DFT results

V3SiB4 in Pmmm by r2SCAN meta-GGA → electric field gradient V_zz at Si 0.64 ×10²¹ V/m², Si quadrupolar asymmetry parameter η_Q 0.61
AgRuS2O8 in C2/m by r2SCAN meta-GGA → electric field gradient V_zz at Ag -5.11 ×10²¹ V/m², Ag quadrupolar asymmetry parameter η_Q 0.60, electric field gradient V_zz at Ru -15.5 ×10²¹ V/m², Ru quadrupolar asymmetry parameter η_Q 0.89, absolute value of the nuclear quadrupole coupling constant of ruthenium 172 MHz, highest ν_NQR(Ru) 46.4 MHz
In2Cu9Y in R-3m by r2SCAN meta-GGA → electric field gradient V_zz at Y 3.89 ×10²¹ V/m², Y quadrupolar asymmetry parameter η_Q 0.00, electric field gradient V_zz at In -1.40 ×10²¹ V/m², In quadrupolar asymmetry parameter η_Q 0.00, absolute value of the nuclear quadrupole coupling constant of indium 26.2 MHz, highest ν_NQR(In) 4.36 MHz
PaAc3K4Se8 in R-3m by r2SCAN+rVV10 → electric field gradient V_zz at Ac 11.1 ×10²¹ V/m², Ac quadrupolar asymmetry parameter η_Q 0.17